Computed values

Compound  Space group  Theory  Density of states within about 0.4 eV of the Fermi level [states/eV per atom]  Shear modulus (Hill average) [GPa]  Young's modulus (Hill average) [GPa]  Poisson's ratio (Hill average)  Longitudinal speed of sound in a polycrystal [km/s]  Transverse speed of sound in a polycrystal [km/s]
Pd5Sn  Pmmn  DFT (PBEsol)  0.760  53.28  146.1  0.371  4.693  2.125